First-principles data

We ran r2SCAN on Ti3RhC2 (space group P6_3/mmc, No. 194) and found that its magnetic moment is 0.0 μ_B/atom.

We ran r2SCAN on Ta7Cr6 (space group R-3m) and found that its magnetic moment is 0.0 μ_B/atom.

We ran PBEsol on BaThN2 (space group P6_3/mmc, No. 194) and found that its magnetic moment is 0.0 μ_B/atom.

We ran B3LYP on scheelite-type BaWO4 (space group I41/a) and found that its magnetic moment is 0.0 μ_B/atom.

We ran r2SCAN on CuAlTeS (space group I2_12_12_1, No. 24) and found that its magnetic moment is 0.0 μ_B/atom.

When LiCr2Mo3O12 (space group P-1) is calculated with r²SCAN+U, the magnetic moment is 0.0 μ_B/atom.

When Bi4Sb3Te (space group R3m, No. 160) is calculated with r²SCAN+rVV10, the magnetic moment is 0.0 μ_B/atom.

We ran HSEsol on antiperovskite Mg3AsN (space group Pm-3m, No. 221) and found that its magnetic moment is 0.0 μ_B/atom.

We ran r2SCAN on TiTa5C6 (space group C2/m, No. 12) and found that its magnetic moment is 0.0 μ_B/atom.

We ran r2SCAN on Sc3Hf3N5 (space group C2/m, No. 12) and found that its magnetic moment is 0.0 μ_B/atom.

We ran r2SCAN on Zr2PdSb3 (space group P-4m2) and found that its magnetic moment is 0.0 μ_B/atom.

We ran r2SCAN on ScMn6Si6 (space group P6/mmm) and found that its magnetic moment is 0.0 μ_B/atom.

When BiRuTe (space group P2_1/c, No. 14) is calculated with r2SCAN, the magnetic moment is 0.0 μ_B/atom.

We ran r²SCAN+rVV10 on Mg4Rh7P6 (space group Im-3m, No. 229) and found that its magnetic moment is 0.0 μ_B/atom.

We ran r2SCAN on Ba8Pt5 (space group Amm2, No. 38) and found that its magnetic moment is 0.0 μ_B/atom.

We ran HSE06 on 2H-ZnSe and found that its magnetic moment is 0.0 μ_B/atom.